DFT results

Within LDA, Pb2TeSe (P4/mmm) is found to have a volume of 26.8 Å³ per atom.
Within GGA-PBEsol, Ta₄V₃ (No. 191) is found to have an elastic constant C33 of 345.9 GPa, an elastic constant C44 of 67.39 GPa, a Hill-averaged Poisson ratio of 0.361, a longitudinal sound speed in the polycrystalline material of 4.693 km/s, a polycrystalline shear wave velocity of 2.187 km/s and a Debye temperature (elastic) of 292.0 K.
NaP3 (C2/m) was studied in GGA-PBEsol, where its ρ equals 1.636 g/cc, its avg. NN distance rNN equals 2.237 Å, its a-axis length equals 9.457 Å, its unit-cell edge length b equals 4.526 Å and its average distance from the P site to its first coordination shell equals 1.985 Å.
Sr₂Ca₂Sb₂S (No. 139) was studied in PET-OMAD-S (machine-learned potential), where its elastic constant C44 equals 18.93 GPa, its Hill-averaged Poisson ratio equals 0.234, its longitudinal sound speed in the polycrystalline material equals 4.321 km/s, its polycrystalline shear wave velocity equals 2.547 km/s and its Debye temperature (elastic) equals 265.0 K.